Calculated properties

According to r²SCAN+rVV10, guanidinium hexafluorosilicate (SiC2N6H12F6) (#12) has an electric field gradient V_zz at Si of 0.114 ×10²¹ V/m², a quadrupole asymmetry parameter for silicon of 0.91, an electric field gradient V_zz at C of 2.77 ×10²¹ V/m² and a quadrupole asymmetry parameter for carbon of 0.02.

According to r2SCAN, HfZrSeS5 (Pm) has a band gap E_g neglecting spin-orbit coupling (r2SCAN) of 1.28 eV.

At the r2SCAN level, Ir2PtZn8 (Cmmm) shows a bare intraband plasma frequency ħω_p of 4.75 eV, a lowest bare plasma energy over all polarisations of 3.87 eV, a ħω of the lowest plasmon of 15.38 eV, a Q_LSP (−ε′/ε″) at 633 nm of 0.48, an absorptance averaged over the solar spectrum in the opaque limit of 36 % and a VLT (10 nm film) of 27 %.

At the r²SCAN+rVV10 level, C16H32In2N4 (P-1) shows a 5p-projected electron count per In site in the occupied bands of 1.9, an occupied In 5p band center relative to the valence band maximum of -0.86 eV, a 2p-projected electron count per C site in the occupied bands of 2.9 and an occupied C 2p band center relative to the valence band maximum of -4.63 eV.

According to HSE06, Sn2CaSr2 (#127) has a calculated bandgap energy of 0.00 eV.

According to r²SCAN+rVV10, HfBa3P3 (#14) has a ΔH_f of -1.28 eV atom⁻¹.

At the r²SCAN+rVV10 level, NaCs2BAs2 (#12) shows an energy separation ΔE to the next valence band of 0.04 eV.

At the r2SCAN level, FeRh4IrPt2 (P2/m) shows an average Bader volume of Fe of 9.7 Å^3, an average Bader volume of Rh of 14.0 Å^3, an average Bader volume of Ir of 15.9 Å^3 and an average Bader volume of Pt of 15.5 Å^3.

At the r2SCAN level, IrFeBaP2 (#119) shows a relative change in magnetic moment per unit volumetric strain, (dM/M)/(dV/V) of 1.60 and a bulk modulus of 79.5 GPa.

According to r2SCAN, Mn3V2Nb (#123) has a reflectivity at 450 nm of 53 %, a reflectivity at 550 nm of 57 %, a reflectivity at 633 nm of 60 % and a reflectivity at 650 nm of 60 %.

At the r2SCAN level, IrLi4O5 (#2) shows a V/N of 8.8 Å³/atom.

At the r2SCAN level, Au3Ba8Si43 (#155) shows a N_5d(E_F) of Ba in states/(eV·Ba atom) of 0.56, a N_5d(E_F) of Au in states/(eV·Au atom) of 0.042 and a N_3p(E_F) of Si in states/(eV·Si atom) of 0.26.

According to r²SCAN+rVV10, Ba4Rh (Cmce) has a mean net atomic charge of Ba from Bader analysis of 0.50 e and a mean net atomic charge of Rh from Bader analysis of -2.00 e.

According to r2SCAN, Hf3Bi (Cmcm) has an interband ε_2 averaged over 800–2500 nm of 33.

At the r²SCAN+rVV10 shifted to the HSE06 gap level, SnNa2Se3 (#14) shows a calculated excess of the optical onset over the energy gap of 0.09 eV, a direct absorption onset at α = 10 μm⁻¹ of 2.94 eV, a direct absorption coefficient at 589 nm of 0.00 per μm and an ideal solar cell efficiency η (thickness L = 0.5 μm, direct absorption) of 14.0 %.

At the HSE06 level, AlAuLa2Se5 (#36) shows a calculated bandgap energy of 1.78 eV.

According to r2SCAN, Sn4Ni2Ca3 (#12) has an ε_1 at 633 nm of 1.5 and an imaginary part of the dielectric constant at a wavelength of 633 nm of 17.

At the r2SCAN level, manganese thiogallate (MnGa2S4) (#15) shows a c-axis hole mass m_h,c of 5.0 m0.

At the HSE06 level, MgScGaCl6 (P-31c) shows a calculated smallest direct band-gap energy E_g,dir of 3.94 eV and a calculated E_g^SOC of 3.78 eV.

At the r2SCAN level, DyGa3 (Pm-3m) shows a reflectivity at 450 nm of 72 %, a reflectivity at 550 nm of 71 %, a reflectivity at 633 nm of 69 % and a reflectivity at 650 nm of 69 %.

At the r²SCAN+rVV10 level, Ca2GaBi2 (Cmc21) shows an absorption cross section per unit volume of a small sphere in water from 400 to 700 nm of 10 μm²/μm³ and an absorption cross section per unit volume of a small sphere in water from 700 to 1350 nm of 4.1 μm²/μm³.

According to r2SCAN, CsCdS3C3N3 (#14) has a second-order elastic constant C46 of -0.2 GPa.

At the r2SCAN level, Pd5Si3 (#15) shows an absorption cross section per unit volume of a small sphere in water from 400 to 700 nm of 18 μm²/μm³ and an absorption cross section per unit volume of a small sphere in water from 700 to 1350 nm of 5.9 μm²/μm³.

At the r2SCAN level, Zn5Au4Pd (#123) shows a V/N of 15.3 Å³/atom.